DFT results

[DFT-PBE] Cd2HfGeO6 (R3): ρ = 7.477 g/cc, mean nearest-neighbour distance = 2.020 Å, a = 5.398 Å, lattice parameter c = 15.10 Å, ⟨dNN⟩ (Hf site, 6-fold coordination) = 2.099 Å